Simulation summary

According to MACE-MPA-0 (machine-learned potential), Sr3CaPtO6 (R-3c) (remark: without LO-TO splitting) has a highest zone-center phonon of 570 cm⁻¹. At the HSE06@PBE level, MgCd<sub>2</sub>ZnS<sub>4</sub> (P3m1) (-1.2% uniaxial strain parallel to [11-20]) shows a computed smallest direct gap of 2.600 eV. According to DFT (r2SCAN), In<sub>4</sub>P<sub>3</sub>As (Cm) has a lattice constant a of 15.61 Å, a lattice constant b of 4.204 Å, a lattice constant c of 7.277 Å, a density of 4.931 g/cm³, a mean distance to the nearest neighbour of 2.567 Å and a β of the conventional cell of 117.8 °. At the PBE+D3(BJ) level, W<sub>3</sub>MoS<sub>6</sub>Te<sub>2</sub> (Pm) ((001) biaxial strain, ε = +1.5%) shows a hole mass (harmonic mean over directions) of 0.746 m_e, an energy relative to the unstrained cell of 6.123 meV/atom and a mean in-plane stress, positive in tension of 3.433 GPa.